DFT results

At the PBEsol level, the neutral V_Pb defect (site 4 of 4) in Pb₄SnSeTe₄ in I4mm, No. 107 (30-atom host supercell, chemical potentials taken from the elemental phases) shows a formation energy of 1.8 eV.